DFT results

According to r²SCAN, the In-Ga-Sn compound In$_3$Ga$_8$Sn (P3m1) has an intensity reflection coefficient at 450 nm of 93 %, an intensity reflection coefficient at 550 nm of 93 %, an intensity reflection coefficient at 633 nm of 92 % and an intensity reflection coefficient at 650 nm of 92 %.
According to r²SCAN, the La-Cu-Al compound La$_3$CuAl$_3$ (C2/m) has a formation enthalpy of -0.38 eV per atom.
At the r²SCAN level, the Th-Ni-In compound ThNiIn (P$\bar{6}$2m) shows a Th 6d orbital occupancy per atom of 2.9, a mean energy of the filled thorium 6d states measured from the Fermi level of -2.37 eV, a Th 5f orbital occupancy per atom of 0.5, a mean energy of the filled thorium 5f states measured from the Fermi level of -1.45 eV, a Ni 3d orbital occupancy per atom of 8.8 and a mean energy of the filled nickel 3d states measured from the Fermi level of -2.00 eV.
According to r2SCAN+U, SrNiSi$_2$O$_6$ (C2/c) has an electron mass parallel to the a-axis of 48 m_0.
According to r²SCAN, CsPdF$_3$ (cesium palladium fluoride) (Pm$\bar{3}$m) has a net magnetization of 0.00 Bohr magnetons per atom.
According to r²SCAN, Sc$_2$RuPt$_3$Si$_4$ (scandium ruthenium platinum silicide) (P$\bar{4}$m2) has a Sc 3d orbital occupancy per atom of 1.8, a mean energy of the filled scandium 3d states measured from the Fermi level of -2.26 eV, a Ru 4d orbital occupancy per atom of 7.6, a mean energy of the filled ruthenium 4d states measured from the Fermi level of -2.73 eV, a Pt 5d orbital occupancy per atom of 8.9 and a mean energy of the filled platinum 5d states measured from the Fermi level of -4.96 eV.
According to r²SCAN, Ca$_2$PtSi$_2$ (calcium platinum silicide) (C2/m) has an average Bader charge of Ca of 1.36 e, an average Bader charge of Pt of -1.80 e and an average Bader charge of Si of -0.46 e.
At the r2SCAN+U+rVV10 shifted to the HSE06 gap level, MoF$_5$ (molybdenum fluoride) (C2/m) shows a refractive index at 589 nm for light polarized at 26° to a of 1.71, a n (E ∥ b, λ = 589 nm) of 1.71 and a 589 nm refractive index for polarization 35° off the c-axis of 1.81.
At the r²SCAN level, NbSiSb (P4/nmm) shows a Fermi-level DOS projected onto Nb 4d orbitals (per eV per Nb atom) of 0.35, a Fermi-level DOS projected onto Si 3p orbitals (per eV per Si atom) of 0.035, a Fermi-level DOS projected onto Sb 5s orbitals (per eV per Sb atom) of 0.005 and a Fermi-level DOS projected onto Sb 5p orbitals (per eV per Sb atom) of 0.061.
At the r2SCAN+rVV10 level, SrTe$_2$ (strontium telluride) (Pnma) shows an elastic tensor component C$_{44}$ of 24.5 GPa, an elastic tensor component C$_{55}$ of 23.0 GPa and an elastic tensor component C$_{66}$ of 40.2 GPa.
According to r²SCAN, VNi$_6$Ge (vanadium nickel germanide) (P4/mmm) has a Curie temperature T$_C$ of 9.0 K, a magnetic ordering temperature in the mean-field approximation of 11 K, a Weiss constant θ of 11 K and a magnon bandwidth W of 42 meV.
At the r²SCAN level, Ti(IO3)4 (P-1) shows a conduction-band effective mass of 0.97 m_0.
At the HSE06 level, Cs$_2$RbRhCl$_6$ (cesium rubidium rhodium chloride) (Fm$\bar{3}$m) shows a computed bandgap of 3.54 eV.
At the r²SCAN level, LaAg$_2$PuO$_2$Te$_2$ (P4mm) shows a formation enthalpy of -1.98 eV per atom.
At the r²SCAN level, the Ba-Mg-Ag-Zn compound Ba$_2$MgAg$_4$Zn$_3$ (P$\bar{4}$m2) shows a d$_{NN}$(Ag–Zn) of 2.67 Å, a d$_{NN}$(Mg–Ag) of 2.77 Å and a d$_{NN}$(Ba–Ag) of 3.49 Å.
According to r2SCAN+rVV10, PdPtAuTe$_4$ (palladium platinum gold telluride) (Imma) has an average Bader charge of Pd of -0.13 e, an average Bader charge of Pt of -0.39 e, an average Bader charge of Au of -0.33 e and an average Bader charge of Te of 0.21 e.
At the r²SCAN level, AgZn2Al2 (R-3m) shows a V/N of 15.6 Å^3/atom.
According to r2SCAN+rVV10, CsAg$_2$I$_2$Br (P2$_1$/m) has a V/N of 35.5 Å^3/atom.
At the r²SCAN level, the Y-Pt-Zn compound Y$_2$PtZn$_{16}$ (R3m) shows a formation enthalpy of -0.35 eV per atom.
At the r²SCAN level, the Nd-Cd compound NdCd (Pm$\bar{3}$m) shows a V/N of 28.3 Å^3/atom.
At the r²SCAN level, V5Ru (Cmmm) (remark: metallic, and in good metals electrons carry most of the heat) shows a Wiedemann–Franz electronic thermal conductivity at 300 K of 47 W m-1 K-1, a B/G ratio of 3.64, a longitudinal sound velocity of 6.38 km s⁻¹, a shear-wave speed c$_s$ of 2.86 km s⁻¹, an average speed of sound of 3.23 km s⁻¹, a θ$_{Debye}$ of 407 K and a glass limit of κ$_{lat}$ of 1.2 W m-1 K-1.
According to r²SCAN, Sc3FeGa3Ge2 (P-62m) has an average Bader charge of Sc of 1.52 e, an average Bader charge of Fe of -0.76 e, an average Bader charge of Ga of -0.24 e and an average Bader charge of Ge of -1.54 e.
According to r2SCAN+rVV10, the Cs-Li-Ac-Bi compound CsLi$_2$AcBi$_2$ (P$\bar{3}$m1) has a magnitude of e²qQ/h at the Bi site of 48.6 MHz and a highest nuclear quadrupole resonance frequency of bismuth of 8.10 MHz.
According to r²SCAN, the V-Rh-Ir compound V$_2$Rh$_5$Ir (Amm2) has an average Bader charge of V of 1.30 e, an average Bader charge of Rh of -0.39 e and an average Bader charge of Ir of -0.68 e.